Formula & System & Method & Remark & E$_{onset}$(with defect) − E$_{onset}$(without defect) for the same atom's O K-edge absorption [eV] & Defect-induced shift of the same atom's O K-edge absorption centroid [eV] \\
\hline
amorphous InGaZnO$_{4}$ (a-InGaZnO$_{4}$) & O atom (neighbours Ga at 1.87 Å (which has 4 O), In at 2.16 Å (5 O), Zn at 2.26 Å (5 O), In at 2.34 Å (5 O); 2.39 Å from the defect) at an O vacancy (charge +2; the missing O was bonded to 3 In and 1 Zn; nearest metals Zn at 1.7 Å, In at 2.2 Å, In at 2.3 Å, Ga at 3.1 Å and Ga at 3.3 Å) & r²SCAN with half a core hole & such values missed their lab check; a learned potential made the glass; includes a lasting rearrangement of the glass & -0.88 & -0.73 \\